Simulation summary

SCAN gives Au2AsPO8 [No. 5] a hole mass (harmonic mean over directions) of 2.644 m_e.
PBEsol gives MgZn2O3 [No. 156] (+1.5% (10-10) biaxial strain, out-of-plane dimension fixed) a hole mass (harmonic mean over directions) of 0.704 m_e, an energy relative to the unstrained cell of 4.473 meV/atom and a mean in-plane stress, positive in tension of 4.221 GPa.
PBEsol predicts that lanthanum scandium oxide (LaScO3) [No. 10] has a hole mass (harmonic mean over directions) of 1.571 m_e, a shear modulus (Hill average) of 50.53 GPa and a Young's modulus (Hill average) of 133.6 GPa.
GLLB-SC gives ScAlSi2O7 [No. 5] (ε_biax = +0.75% in the (100) plane) a hole mass (harmonic mean over directions) of 2.856 m_e.
PBE+U predicts that Cu2AlGaO4 [No. 164] (remark: doubtful) has a hole mass (harmonic mean over directions) of 2.630 m_e.
revPBE predicts that ordered Li2Se0.25S0.75 [No. 221] has a hole mass (harmonic mean over directions) of 0.704 m_e.
PBEsol gives Ge3Si3N8 [Pm] (-1.5% biaxial strain in the (100) plane) (remark: doubtful) a hole mass (harmonic mean over directions) of 9.033 m_e.
PBEsol gives AuBiO2 [No. 156] (remark: doubtful) a hole mass (harmonic mean over directions) of 1.132 m_e.
r2SCAN gives rutile titania [No. 136] (-1.6% [001] uniaxial strain) a hole mass (harmonic mean over directions) of 3.511 m_e, an energy relative to the unstrained cell of 3.500 meV/atom and a uniaxial stress, positive in tension of -6.808 GPa. Measurements on unstrained TiO2 (anatase, I41/amd) find a hole mass of 0.8 m_e (298 K).
PBE gives cadmium germanium nitride (CdGeN2) [No. 14] (remark: doubtful) a hole mass (harmonic mean over directions) of 1.383 m_e.
SCAN predicts that elemental selenium (Se) [No. 152] (ε_biax = +0.75% in the (0001) plane) has a hole mass (harmonic mean over directions) of 0.258 m_e. Measurements on unstrained Se (trigonal, P3121) find a hole mass of 1.4 m_e (density-of-states).
TPSS predicts that KLaTi2O6 [P4/mmm] (+3.6% shear strain between [100] and [001]) (remark: doubtful) has a hole mass (harmonic mean over directions) of 1.351 m_e.
r2SCAN gives Cd6Se5Te [No. 156] a hole mass (harmonic mean over directions) of 0.316 m_e.
SCAN predicts that HgZn2S3 [No. 156] has a hole mass (harmonic mean over directions) of 0.412 m_e.
PBEsol predicts that SiGeO4 [P63mc] (remark: doubtful) has a hole mass (harmonic mean over directions) of 1.807 m_e.
PBE+D3(BJ) predicts that InGaSeTe [No. 156] (+5.4% shear, axes [11-20] and [1-100]) (remark: doubtful: the gap is so narrow that the bands may be inverted) has a hole mass (harmonic mean over directions) of 0.118 m_e.
PBE predicts that TaNb2VO10 [P-4] (-3.6% biaxial strain in the (001) plane, other dimensions held) (remark: doubtful) has a hole mass (harmonic mean over directions) of 1.701 m_e.
RPBE gives NaLiNb2O6 [R3] (at 6 GPa) a hole mass (harmonic mean over directions) of 2.453 m_e.
LDA gives H2PbCr2As2O10 [No. 12] (remark: doubtful) a hole mass (harmonic mean over directions) of 6.293 m_e.
RPBE predicts that Li2Be2GeS [No. 99] has a hole mass (harmonic mean over directions) of 0.474 m_e.
PBEsol predicts that GaScO3 [Cm] (+1.8% shear strain between [001] and [010]) (remark: doubtful) has a hole mass (harmonic mean over directions) of 2.048 m_e.
PBEsol+D3 predicts that ordered Ga0.75Al0.25N [No. 6] (at p = 10 GPa) has a hole mass (harmonic mean over directions) of 0.525 m_e.
PBE predicts that HfZr2SiO8 [No. 25] (fixed HfZr2TiO8 cell) (remark: doubtful) has a hole mass (harmonic mean over directions) of 2.550 m_e.
PBEsol+D3(BJ) predicts that AlB3N4 [Imm2] (at 6 GPa) (remark: doubtful) has a hole mass (harmonic mean over directions) of 1.149 m_e.